First-principles data

compound & symmetry & method & result \\
\hline
C5H5NO3SZn & P2_1/c, no. 14 & r2SCAN+rVV10 & Bader partial charge averaged over N sites -1.36 e; Bader partial charge averaged over H sites 0.11 e; Bader partial charge averaged over Zn sites 1.35 e; Bader partial charge averaged over C sites 0.18 e; Bader partial charge averaged over O sites -1.36 e; Bader partial charge averaged over S sites 2.62 e \\
Cs2Ag2Ni(SCN)6·2H2O & P2_1/c, no. 14 & r2SCAN+rVV10 & Bader partial charge averaged over H sites 0.62 e; Bader partial charge averaged over S sites 0.17 e \\